Simulation summary

[B3LYP-D4/C-PCM] first transition state in the aqueous cleavage of the Si-N bond of Si(NHSiH3)(NH2)2-NHSiH3 (a cluster model of silicon nitride) by F⁻, 3 further explicit waters, etchant at 1 mol/L, associative path; at this point: Si-F forms: Si-N distance (bond to the leaving group) = 1.779 Å, magnitude of the imaginary frequency = 124 cm-1, Si-F distance (forming bond) = 2.215 Å, angle between the forming bond and the bond to the leaving group = 179 degrees
[HSE06] CuAu-I Ga0.5Al0.5As, Cd_Al center, an ordered alloy, with the pure elements as reservoirs (remark: not checked against measurements): formation energy with Fermi level in mid gap = 1.28 eV, most stable charge with Fermi level in mid gap = -1 e, formation energy with Fermi level at valence band top (charge 0) = 2.01 eV, formation energy with Fermi level at valence band top (charge -1) = 2.21 eV
[rev-vdW-DF2] H-transfer step from adsorbed HN(CH3)2 to the Mo(321) surface, HN(CH3)2* → N(CH3)2* + H* (remark: not checked against measurements): reaction energy (each species adsorbed separately) = -1.21 eV
[r2SCAN+rVV10] wurtzite AlN with Mg on 4.17% of the cation sites and O on 4.17% of the anion sites, stress-free, one quasi-random Al46Mg2N46O2 cell: density = 3.260 g/cm³, effective polar phonon frequency (perpendicular to c) = 671 cm-1, effective polar phonon frequency (along c) = 607 cm-1
[PBE0-D3(BJ)//ωB97X-D3(BJ)] gas-phase ion-pair formation e⁻ + AlMe2(CH2Ph) → AlMe2⁺ + CH2Ph⁻ + e⁻ (remark: not checked against measurements): thermochemical threshold energy at 0 K = 8.27 eV
[r2SCAN-D4//ωB97X-D3(BJ)] dissociative electron ionisation of an isolated NbCl4 molecule giving neutral NbCl3, Cl⁺ and 2 outgoing electrons (remark: not checked against measurements): thermochemical threshold energy at 0 K = 17.28 eV
[r2SCAN+rVV10 on r2SCAN geometries] extra Ca atom in fluorosilicate glass (SiOF) with 7% F, charge +2, Fermi level at mid-gap, mean over cells' lowest sites (remark: not checked against measurements; the glass is a bond-switching model): solution energy (against bulk Ca) = -2.19 eV, solution energy (against a free Ca atom) = -4.42 eV
[r²SCAN] amorphous In-Ga-Zn oxide (In:Ga:Zn = 1:3:2), O atom (neighbours Ga at 1.80 Å (which has 4 O), Ga at 1.82 Å (3 O), In at 2.16 Å (6 O); 2.61 Å from the defect) at an O vacancy holding one H (charge +1; as H on metal; the missing O was bonded to 1 In and 2 Ga; nearest metals Ga at 1.9 Å, Ga at 1.9 Å, In at 2.7 Å, Zn at 3.4 Å and In at 3.5 Å) (remark: not checked against measurements; a learned potential made the glass; without the cell's charged background, about 0.2 eV higher per unit of positive charge; with the core hole its sign may differ): initial-state O 1s binding-energy shift (relative to its element's mean in the defect-free film) = 0.19 eV, initial-state O 1s binding-energy shift (relative to the same atom without the defect) = 0.29 eV
[ωB97M-V//ωB97X-D3(BJ)] unimolecular decomposition of COS(g) to CS(g) and O(g) (remark: not checked against measurements): bond dissociation energy at 0 K = 6.98 eV
[PBEsol] lattice diffusion of Cu in fcc Al (remark: the same calculation in r2SCAN missed its lab check): energy of the substitutional Cu above the most stable state of Cu there = 0.00 eV, energy of the pair of substitutional Cu and a vacancy on Al sites above the most stable state of Cu there = 0.75 eV
[rev-vdW-DF2] CH3N(CH)CH2CN(CH)CH3 adsorbed on Co(0001): net Bader charge on the adsorbate = -1.02 e, work function change on adsorption (one adsorbate per 0.85 nm²) = -1.67 eV, highest harmonic wavenumber of the adsorbate = 3029 cm-1
[PBEsol + defect scattering theory] RhSi (Pnma), interstitial P (remark: not checked against measurements; only the initial slope, as a whole at.% may add far less; a host atom left its site as it relaxed; may depend on the cell's size; may not be converged with the cell's size): residual resistivity in the dilute limit (averaged over directions) = 210 μΩ cm per at.%